At the DFT-r2SCAN level, La2Zr2O7 pyrochlore (+4.5% uniaxial strain along [001], other dimensions held) (remark: doubtful) shows an electron effective mass m* of 0.99 m₀.
At the DFT-PBEsol level, BaSrHf2O6 (Imm2) (at 20 GPa) shows an electron effective mass m* of 0.59 m₀.
At the DFT-PBEsol level, HfSnO4 (P-4m2) shows an electron effective mass m* of 0.29 m₀.
According to PBE+D3, MgZnO2 (P3m1) (-2% biaxial strain in the (10-10) plane) has an electron effective mass m* of 0.25 m₀.